According to HSE06@PBE, delta-CsPbI3 (Pnma) has a theoretical Eg (direct) of 3.156 eV.
At the DFT-PBE level, MnNi2Ge2 (Cmcm) (+3.6% [010]/[100] shear strain) shows an average nearest-neighbor distance of 2.397 Å, a shortest Ni–neighbor distance in the first coordination shell of 2.339 Å and a first-shell Ni bond distance (max.) of 2.769 Å.
According to DFT (LDA), SnPtSe4 (P-3m1) (+0.5% [11-20] uniaxial strain) has a DOS near EF (about ±0.2 eV) of 0.198 states/eV per atom.
According to DFT (LDA), β-tin Si (I41/amd) has a DOS near EF (about ±0.2 eV) of 0.350 states/eV per atom and an average vF of 12.82 10⁵ m/s.
According to GFN1-xTB (tight binding), InAlPAs (R3m) (+6.75% [1-100]/[0001] shear strain) has a strain-induced change in total energy of 5.181 meV per atom and a tangential stress of 1.083 GPa.
At the DFT-r2SCAN level, Mn (I4/mmm) shows a DOS near EF (about ±0.4 eV) of 1.044 states/eV per atom and a largest local magnetic moment (spin contribution) of 2.705 μ_B. When Mn (α (A12), I-43m) is measured, the ordered moment is 0.5 μB (for Mn, 24g1 site).
At the DFT-PBEsol level, Cu4PtNi2Al (R-3m) (at 12 GPa) shows a ΔV/V0 of -5.450 %.
According to DFT (LDA), SnCuO2 (P4/nmm) (remark: without LO-TO splitting) has a maximum zone-center phonon frequency (no LO-TO splitting) of 581 cm^-1.